First-principles data

Compound  Symmetry  Theory  Remark  Bulk modulus [GPa]
NaBaSrO6I  F-43m  PBEsol  -  89
Nb2VW  Fm-3m  PBEsol  -  216
monoclinic Al₂Si₂O₇  C2/m, no. 12  PBEsol  -  200
orthorhombic SrLuAgS₃  Cmcm, no. 63  PET-OMAD-S (machine-learned potential)  -  53
Mg2Hg4Se3S3  P1  PET-OMat-S (machine-learned potential)  -  47
rhombohedral La₂Sn₂Te  R-3m, no. 166  PBEsol  -  54
tetragonal Sc₂Ag₃  I4/mmm, no. 139  HSE06  -  87
tetragonal CaScAs  P4/nmm, no. 129  PBEsol  -  58
orthorhombic ScIrCu  Cmcm, no. 63  HSE06  -  151
rhombohedral MgAl₂TiO₆  R-3, no. 148  PBEsol  -  141
tetragonal RhCuAl₂  P4/mmm, no. 123  PBEsol  -  166
tetragonal TiRu₄  I4/m, no. 87  PET-MAD-S 1.6 (machine-learned potential)  -  238
trigonal La₃ScS₆  P3m1, no. 156  PET-OMAD-S+D3(BJ) (machine-learned potential)  -  65
tetragonal Al₄PN₂Sb  P-4m2, no. 115  MACE-MPA-0 (machine-learned potential)  -  116
orthorhombic Cs₂Ni₃Se₄  Fmmm, no. 69  PBEsol  -  21
triclinic ordered Zn₀.₅Hg₁.₅WO₄  P1, no. 1  MACE-MPA-0+D3(BJ) (machine-learned potential)  -  44
Be2GeSiP4  I-4  PBEsol  -  94
rhombohedral FeCo₄  R-3m, no. 166  PET-OMat-S (machine-learned potential)  -  168
hexagonal ZnAl₂B₆  P6/mmm, no. 191  PBEsol  -  191
rhombohedral ordered Ge₀.₃Si₀.₇  R3m, no. 160  MACE-MPA-0 (machine-learned potential)  -  82
rhombohedral SbTlF₆  R-3, no. 148  HSE06  -  4
orthorhombic V₄Pd  Fmmm, no. 69  PET-OMat-S (machine-learned potential)  -  176
Ba2ZnO2Br2  C2/m  HISS+SOC  -  38
Sr2Pd3In  R-3m  MACE-MPA-0 (machine-learned potential)  -  58
Gd2Cu2GeSn  P-6m2  HSE06  -  81
monoclinic Na₂YBiTe₃Se  Pm, no. 6  PET-MAD-S 1.6 (machine-learned potential)  -  30
tetragonal Co₃TlAl₂  P4/mmm, no. 123  HSE06  -  168
trigonal Sr₂CoZnO₂Se₂  P3m1, no. 156  PBEsol  not the ground state  61
tetragonal ZnAlBO₄  I-4, no. 82  SevenNet-0 (machine-learned potential)  -  138
rhombohedral RaNiBr₆  R-3m, no. 166  PET-MAD-S 1.6 (machine-learned potential)  -  22
monoclinic Zn₃Al₃Sb₂AsSe₃  Cm, no. 8  PET-MAD-S 1.6 (machine-learned potential)  -  54
cubic TiNiCuAl  F-43m, no. 216  optB86b-vdW  -  156